[r²SCAN] Ba4O10Zr3 [#139]: shear modulus = 77 GPa, modulus of elasticity in tension = 195 GPa